DFT results

monoclinic hafnium oxide (P2<sub>1</sub>/c), (La<sub>Hf</sub>–Si<sub>Hf</sub>) defect complex, charge 0, spin 1/2, about C1 symmetry, nucleus: Hf with 7 O at 2.04 to 2.23 Å, 2.17 Å from the atom with the most spin | DD-PBE0 on HSE06 geometries (remark: a lower, rearranged state exists; the isotropic part lacks core polarization) | isotropic component of the ¹⁷⁷Hf hyperfine tensor: -9.76 MHz | dipolar ¹⁷⁷Hf hyperfine coupling constant T (A∥ = a<sub>iso</sub> + 2T): -0.50 MHz